{"formula": "clean Cu(111) surface", "case": "C atom (in C8H24N4Ta; bonded to 3 H and N; one of 8 alike) of the adsorbed product of the step Ta(NMe2)5 → Ta(NMe2)4* + NMe2*, coverage 1.14 per nm²", "xc": "r²SCAN on r²SCAN+rVV10 geometries", "remark": "the product may have lower forms", "Bader charge of C (ground state) [e]": 0.33, "range of the initial-state C 1s shifts over the like atoms (highest less lowest) [eV]": 0.35}
{"formula": "dried a-SiO2 slab with a free OH coverage of 1.4 nm⁻² and strained Si exposed at the surface", "case": "C atom (in C2H6Al; bonded to 3 H and Al; one of 2 alike) of the adsorbed product of the step O-H* + AlMe3 → O-AlMe2* + CH4, coverage 0.69 per nm²", "xc": "r²SCAN on r²SCAN+rVV10 geometries", "remark": "one small patch, and a learned potential made the glass; the surface is metastable, as it has a lower form; the product may have lower forms", "Bader charge of C (ground state) [e]": -0.68, "Bader charge of C (with the core hole, counting its charge) [e]": -1.38, "adsorbate's gain of Bader electrons with the core hole (which overstates the charge transfer)": 0.09, "range of the initial-state C 1s shifts over the like atoms (highest less lowest) [eV]": 0.06}